Simulation summary

VWMoRu (space group F-43m, cubic), Ti at the vanadium position, site fraction 1/8 by r²SCAN -> lattice constant a 6.166 angstrom, average distance from the dopant site to its 8 nearest neighbors 2.681 angstrom, volume change per atom 0.439 %
ScHfPt6 (space group P4/mmm, tetragonal) by r²SCAN -> lattice constant a 3.997 angstrom, lattice parameter c 7.970 angstrom, mass density 18.18 g/cc, ⟨d_NN⟩ 2.817 angstrom, average distance d_avg from Pt to the 12 nearest atoms 2.823 angstrom
TiMo3 (space group Cmmm, orthorhombic) by r²SCAN -> lattice constant a 3.158 angstrom, b-axis length 4.504 angstrom, lattice parameter c 8.842 angstrom, mass density 8.864 g/cc, ⟨d_NN⟩ 2.709 angstrom, minimum interatomic distance 2.701 angstrom
Ca4BiTe2Br (space group I4/mmm, tetragonal), Se at the Te position, site fraction 1/10 by r²SCAN -> lattice constant a 6.317 angstrom, lattice parameter c 12.81 angstrom, average distance from the dopant site to its 6 nearest neighbors 3.067 angstrom, volume change per atom -1.100 %
HfSSe (space group Cm, monoclinic) by HSE06+D3 -> lattice constant a 13.92 angstrom, b-axis length 3.676 angstrom, lattice parameter c 8.957 angstrom, mass density 6.601 g/cc, ⟨d_NN⟩ 2.566 angstrom, β (conventional cell) 107.6 °
La12In3Al (space group P4/mmm, tetragonal), Ca at the La position (site 3 of 5), site fraction 1/24 by r²SCAN -> lattice constant a 5.053 angstrom, lattice parameter c 20.22 angstrom, average distance from the dopant site to its 12 nearest neighbors 3.612 angstrom, volume change per atom 0.081 %
SrZrO3 (SZO) (space group C2/m, monoclinic) by GGA-PBEsol -> lattice constant a 11.76 angstrom, b-axis length 3.847 angstrom, lattice parameter c 6.700 angstrom
SnSi3Ge4 (space group Pm, monoclinic) by r²SCAN -> lattice constant a 6.981 angstrom, b-axis length 4.019 angstrom, lattice parameter c 13.33 angstrom